Simulation summary

Formula	Space group	System	Method	Remark	Result
a-SiO<sub>2</sub> surface at a coverage of 4.1 Si-CH<sub>3</sub> nm⁻²	-	etch step (*O)3Si(CH3) + HF(g) + HF(g) → (*O)3SiF + CH4(g) + HF(g) (HF replacing CH3, with a second HF as the proton's relay), scission of the 1.85 Å bond at the Si with starting bonds Si-O 1.62, 1.64, 1.67 Å and Si-C 1.85 Å, in-plane cell area 1.45 nm²	HSE06-D3(BJ)//r2SCAN+rVV10	r2SCAN+rVV10 missed its lab check on barriers; may include the release of crowding strain; one patch of a glass that a learned potential made; one site of one small amorphous model	activation barrier (from the adsorbed state) 2.44 eV; transition-state energy (relative to the separated reactants) 1.59 eV; reverse barrier (from the adsorbed products) 3.55 eV
gas-phase dissociative electron attachment e⁻ + SnH(OMe)3 → Sn(OMe)3 + H⁻	-	-	r2SCAN-D4//ωB97X-D3(BJ)	not checked against measurements	thermochemical threshold energy at 0 K 2.06 eV
decomposition of chemisorbed or physisorbed CHCNCH to surface-bound CHCNC and H on Al/Ir-terminated IrAl(110)	-	-	optB88-vdW//rev-vdW-DF2	the same calculation in rev-vdW-DF2 missed its lab check	activation barrier from the adsorbed reactant 1.33 eV
β-Si<sub>3</sub>N<sub>4</sub>	-	N vacancy paired with a P-on-Si substitution (VN–PSi), charge -3, spin 1/2, on the N site with 3 Si at a mean 1.74 Å, about Cs symmetry, nucleus: Si with 3 N at 1.75 to 1.77 Å and 1 P at 2.16 Å, 2.16 Å from the atom with the most spin, mean of 2 alike	PBEsol on HSE06 geometries	its atoms moved far from the named sites; the isotropic part lacks core polarization	isotropic ²⁹Si hyperfine coupling a -2.65 MHz; axial ²⁹Si hyperfine coupling b (A∥ = a + 2b) -3.88 MHz
the reaction cyclo[C(CH(CH3)2)CHCHC(CH3)(O)CHCH]* → cymene* + O* on Ru(10-11)	-	cymene: p-cymene	harmonic transition-state theory on optB88-vdW//rev-vdW-DF2	the same calculation in rev-vdW-DF2 missed its lab check on barriers	log10 of the forward rate constant in s⁻¹ (200 °C) 9.1; log10 of the forward rate constant in s⁻¹ (300 °C) 9.8; log10 of the forward rate constant in s⁻¹ (400 °C) 10.4; log10 of the backward rate constant in s⁻¹ (300 °C, per site at unit coverages) -1.0
m-phase HfO<sub>2</sub> (P21/c) with a tin content of 6.25% of all cations	-	on a (111) polar-phase template at -2% epitaxial strain, in its own energetically favored orientation, one Hf<sub>30</sub>Sn<sub>2</sub>O<sub>64</sub> quasirandom configuration	HSE06 on r2SCAN+rVV10 geometries	not checked against measurements; the monoclinic phase is strongly distorted	computed band gap (counting any defect levels) 5.86 eV
perovskite polymorph of SrHfO<sub>3</sub>	-	(001)-oriented film under 0% biaxial strain, Pnma phase	LDA	not checked against measurements	computed band gap 4.13 eV
Mo	Im-3m	freestanding 3 nm (111) film, thickness of 33 atomic planes	RPBE on rescaled r2SCAN geometries	-	density of states at the Fermi level 0.726 states/(eV atom)